Formula & Space group & System & Method & Surface energy γ [J/m2] \\
\hline
tetragonal Hf$_2$Bi & I4/mmm & (001) facet & r2SCAN+rVV10 & 0.90 \\
LiSc3O4 & I4/mmm & (100) surface & r2SCAN & 1.18 \\